Simulation summary

Calculations on BiRhS(1 0 0) surface (P2_13) with r²SCAN+rVV10 yield an ionization energy of 4.7 eV. With DFT (r2SCAN), we obtain for ζ-Fe2N-type ditungsten carbide(1 0 1) surface a vacuum work function of 4.4 eV. Experiment gives W2C (phase not stated) a work function of 3.8 eV. Calculations on CsHS3 (P2_1) with r²SCAN+rVV10 yield a cell volume per atom of 27 Å3/atom. With ensemble Monte Carlo (on r²SCAN's valleys corrected by HSE06), we obtain for CuMg2GaTe4 (I-42m) a drop in electron drift velocity from its peak to its value at twice the peak field of 16 %, a peak electron drift velocity of 0.81 10⁷ cm/s, an electric field to reach 90% of the maximum electron drift velocity of 36 kV/cm, an electron mobility parallel to the electric field (Monte Carlo) of 310 cm²/(V s), an average electron energy at 20 kV/cm of 0.057 eV and a transient electron drift velocity averaged over the initial 50 nm at 20 kV/cm of 0.46 10⁷ cm/s. Calculations on chromium sulfide chloride (Pmmn) with r²SCAN+rVV10 (remark: without scattering by spins) yield an aa component of the lattice thermal conductivity tensor at room temperature (BTE with r2SCAN force constants) of 32.34 W/(m K), a b-axis lattice thermal conductivity at room temperature from the Boltzmann transport equation with r2SCAN of 13.26 W/(m K), a lattice thermal conductivity along the c axis at room temperature (BTE, r2SCAN) of 1.40 W/(m K), an average lattice thermal conductivity κL at room temperature without isotope scattering (Boltzmann transport equation, r2SCAN) of 16.57 W/(m K) and a κ_lat along the highest-conductivity axis (T = 300 K, r2SCAN+rVV10) of 32.3 W/(m K). With DFT (r2SCAN), we obtain for the (21-30) surface of CaNb2N3 (P63/mcm) an E_surf of 1.8 J/m2. With Meep, on r²SCAN+U with the gap of HSE06, we obtain for SrV2O5 (Pmmn) a wire-grid extinction ratio (ER) at λ = 365 nm of 0.6 dB and a wire-grid polarizer transmittance at 365 nm of 95 %. With DFT (r2SCAN), we obtain for Gd2S3-type Sc2O3 (Pnma) a magnetization M of 0.0 μB/atom. With DFT (r2SCAN), we obtain for PdPt4 (Immm) a formation energy per atom of 0.0 eV/atom. Calculations on bismuth oxyselenide (I4/mmm) with r²SCAN+rVV10 yield a magnetization M of 0.0 μB/atom. Calculations on Y4Ni13C4 (Cmmm) with DFT (r2SCAN) (remark: the magnetic order is undecided) yield a magnetization M of 0.0 μB/atom. With r²SCAN+rVV10, we obtain for WZ indium arsenide a formation energy per atom of -0.4 eV/atom. Experiment gives InAs (F-43m) a formation enthalpy of -58.6 kJ/mol (298 K).